Computed values

BaZnAlSi2 in No. 119
functional: r²SCAN
enthalpy of formation: -0.29 eV/atom

Mo3Pd in No. 223
functional: r²SCAN
enthalpy of formation: 0.11 eV/atom